Computed values

DFT-PBEsol run on trigonal AuCu2Cl3 (P-3m1) finished: atomic volume = 17.0 Å^3/atom
MACE-MPA-0 (machine-learned potential) run on hexagonal Sc2SSe2 (P-6m2) finished: atomic volume = 25.5 Å^3/atom
DFT-r2SCAN run on orthorhombic ZnSiN2 (Pna21), at 5 GPa finished: atomic volume = 10.1 Å^3/atom
WC run on tetragonal TaLaCo2N4 (I-4m2), pressure: 6 GPa finished: atomic volume = 12.1 Å^3/atom